Simulation summary

According to PBEsol, zinc-blende-type AlN alloyed with Mg and Ta at cation fractions of 8.33% and 4.17%, respectively (unstressed, disorder represented by a single Al42Mg4Ta2N48 quasirandom cell) (remark: not checked against measurements) has a cell length a of 4.423 Å.